MnNi2Al4 [R-3m], neutral Ni vacancy, 28-atom cell by PBEsol+DMFT → largest screened d-shell local moment in the paramagnetic phase 2.595 μB, max. d-shell μ_inst 2.960 μB
cubic BaMoO₃, silicon at the molybdenum position, 1/8 substitution by HSE06 → density of states N(E) averaged over approximately E_F ± 0.4 eV 0.286 states/eV per atom
Sn8Bi2As3P [Pm] by HSE06 (remark: doubtful: it includes the strain energy of another functional's geometry) → energy of mixing ΔE_mix (reference states: Sn₄BiP₂ and Sn₄BiAs₂, both in space group R3̄m) 0.227 meV/atom
CrIr3 [Pm-3m] by r2SCAN → net magnetization 0.34 μB/atom
Hf4ZrS8Te2, P substituting for S (site 2 of 4) in a sheet, 1 in 24 by optPBE-vdW → theoretical energy of the lowest unoccupied state relative to the highest occupied state 0.000 eV
YbNi₂B₂C (ytterbium nickel borocarbide) [I4/mmm], (100)-oriented surface, film 3.5 angstroms in thickness by HSE06 → theoretical band gap 0.00 eV; vs measured: bulk YbNi2B2C (I4/mmm): band gap = 0 eV (a metal, no gap)
WC-type ZrSe [P-6m2], neutral H interstitial, 54-atom cell by PBEsol → density of states N(E) averaged over approximately E_F ± 0.4 eV 0.219 states/eV per atom
ordered PtS₀.₄Se₀.₆Te [P3m1], antimony at the tellurium position (site 4 of 5), 1/15 substitution by r2SCAN+D3(BJ)-ATM → density of states N(E) averaged over approximately E_F ± 0.4 eV 0.285 states/eV per atom